crystal; symmetry; system; method; remark; ¹⁷O A_iso [MHz]; electron–nuclear dipolar coupling constant T for ¹⁷O (A∥ = A_iso + 2T) [MHz]; N↑ − N↓ in the atom's Voronoi cell [electrons]; local s-channel spin population (PAW-sphere projection) [electrons]; p-orbital spin population in the atom's PAW sphere [electrons]
monoclinic HfO2; P21/c; C on O's site next to Mg on Hf's site, charge 0, spin 1, on the O site with 3 Hf at a mean 2.08 Å, about C1 symmetry, nucleus: O with 3 Hf at 2.02 to 2.11 Å, 2.73 Å from the atom with the most spin; DFT-HSE06; the ground state is unsure; -8.58; -3.11; 0.042; 0.002; 0.028